Calculated properties

Compound; Space group; Functional; Result
VMoIr₆; Fm3̄m, cubic; r2SCAN; "polycrystalline longitudinal elastic wave velocity vl 5.909 km/s; shear sound speed (polycrystalline) 3.483 km/s; Debye temperature ΘD from the average sound velocity 474.4 K"
Mg₂IrAl₃; P6₃/mmc, hexagonal; PET-OMat-S (machine-learned potential); V/N 16.9 Å^3/atom
Sn₃GeSe₄; Pm, monoclinic; LDA; V/N 24.7 Å^3/atom
Fe₂AlSi; P4/mmm, tetragonal; PBEsol; V/N 10.8 Å^3/atom